First-principles data

tetragonal O$_{2}$Zr, self-trapped hole (STH) by r²SCAN => trapping energy 0.48 eV, level above valence band 1.84 eV, distortion energy 1.36 eV, hopping barrier 0.04 eV
tetragonal chalcocite (Cu$_{2}$S), small electron polaron by r²SCAN (remark: no self-trapped carrier was found) => trapping energy 0.00 eV
CeHf3O8 [P1], self-trapped electron by r²SCAN => trapping energy 0.61 eV, level below conduction band 1.22 eV, distortion energy 0.61 eV, hopping barrier 0.19 eV
BiGaTeO6 [P312], self-trapped hole by r²SCAN (remark: no self-trapped carrier was found) => trapping energy 0.00 eV